Crystal; Symmetry; System; Theory; Remark; b(⁹¹Zr) (axial hf coupling, A∥ = a + 2b) [MHz]
monoclinic ZrO2; P21/c; Ti on Zr's site next to a vacancy of O, charge -1, spin 1/2, on the O site with 3 Zr at a mean 2.09 Å, about C1 symmetry, nucleus: Zr with 6 O at 2.04 to 2.29 Å, 3.36 Å from the atom with the most spin; HSE06; "hardly checked against measurements for such a metal; the isotropic part lacks core polarization"; -2.29
hafnium zirconate; Pc, No. 7; hafnium-site tantalum complexed with interstitial oxygen, polar orthorhombic phase, Hf and Zr in alternate (001) planes, charge -2, spin 1/2, about C1 symmetry, nucleus: Zr with 7 O at 2.03 to 2.30 Å, 3.42 Å from the atom with the most spin; r²SCAN on HSE06 geometries; "hardly checked against measurements for such a metal; the isotropic part lacks core polarization; in a test radical the isotropic part was over 25% off the all-electron value"; 0.40